DFT results

polar orthorhombic (Pca21) ZrO2 with Ca on 6.25% of the cation sites and compensating vacancies on 3.12% of the O sites, clamped to the polar phase's (001) plane at +2% biaxial strain, in its own lowest orientation, one quasi-random Zr30Ca2O62 cell by r2SCAN+rVV10 (remark: not checked against measurements; the polar phase is strongly distorted) → film energy relative to the polar orthorhombic phase (Pca2_1) film -17.6 meV per formula unit
an O vacancy near the interface of amorphous La2O3 on amorphous HfO2, 4.9 Å into the amorphous La2O3 from interface 1, at a site bonded to 4 La by TASK (remark: one site in one model; the defect moves or rebonds away from this site; not converged with the cell's size; a lower structure may be missing; the same calculation in HSE06 missed its lab check) → thermodynamic transition level ε(+2/+1) relative to the valence band maximum of amorphous La₂O₃ 3.41 eV
amorphous In-Ga-Zn oxide (In:Ga:Zn = 1:4:1), Zn atom (bonded to 5 O at 1.91 to 2.29 Å), defect-free, quenched sample 3 by LAK on r2SCAN geometries (remark: such values missed their lab check; a learned potential made the glass) → zinc-67 quadrupolar coupling C_Q 17.0 MHz
bare zinc-blende ZnS(110), etch step *ZnCl + HCl(g) → *ZnCl-Cl + H (on 1 S) (HCl splitting its H-Cl bond; once the site has reacted with 1 HCl), 1.22 nm² cell by ωB97M-V//r2SCAN+rVV10 (remark: not checked against measurements; other bonds change too) → energy of the lowest-lying product found for the same dissociation relative to the separated reactants (connectivity may differ from that written) -0.47 eV
Ge-doped AlAs (F-43m, 6.8×10²⁰ cm⁻³, 3.12% of Al sites substituted), periodic array of neutral dopants, at the undoped r2SCAN lattice, no spin-orbit coupling by LAK on r2SCAN geometries (remark: not checked against measurements) → calculated VBM-referenced mean energy of the in-gap impurity band (IB) for majority spin 1.85 eV, calculated lower edge of the majority-spin in-gap impurity band relative to the VBM 1.53 eV, calculated majority-spin in-gap impurity band maximum above the valence band edge 1.94 eV, degree of filling of the spin-majority impurity band in the forbidden gap 98 %, Ge character of the majority-spin in-gap impurity band 30 %, fraction of the majority-spin in-gap impurity band localized on the nearest neighbors of Ge 44 %
a single Al adatom on monolayer 1T-SnS2 by transition-state theory on PBEsol with r2SCAN+rVV10's prefactor (remark: the same calculation in r2SCAN+rVV10 missed its lab check on barriers) → site-to-site jump frequency per path along the easiest direction at 25 °C 3.9e-08 s⁻¹, site-to-site jump frequency per path along the easiest direction at 100 °C 0.00059 s⁻¹, site-to-site jump frequency per path along the easiest direction at 250 °C 36 s⁻¹, site-to-site jump frequency per path along the easiest direction at 400 °C 16000 s⁻¹
cubic yttria (space group Ia-3), Zr substituting for Y complexed with Al substituting for Y (ZrY–AlY), charge +1, on the Y site with 6 O at 2.28 Å and the Y site with 6 O at 2.25 to 2.33 Å by r²SCAN (remark: such values missed their lab check) → initial-state ΔBE(O 1s) vs. defect-free crystal (single atom at r = 1.6 Å from defect center) 0.17 eV, initial-state ΔBE(O 1s) vs. defect-free crystal (single atom at r = 1.7 Å from defect center) 0.08 eV, initial-state O 1s BE shift vs. the perfect crystal (avg. of 2 atoms, 2.5 Å from defect center) 0.50 eV, initial-state ΔBE(O 1s) vs. defect-free crystal (single atom at r = 2.8 Å from defect center) 0.48 eV, initial-state ΔBE(O 1s) vs. defect-free crystal (single atom at r = 2.9 Å from defect center) 0.49 eV, initial-state ΔBE(O 1s) vs. defect-free crystal (single atom at r = 3.1 Å from defect center) 0.42 eV
product complex of the gas-phase protolysis Ir(Me-amd)(CO)2 + CH3OH → Ir(CH3O)(CO)2 + HMe-amd, singlet; HMe-amd: N,N'-dimethylacetamidine, Me-amd: N,N'-dimethylacetamidinate by PBE0-D3(BJ)//ωB97X-D3(BJ) (remark: not checked against measurements) → ΔH(298 K) relative to separated reactants -47.1 kJ/mol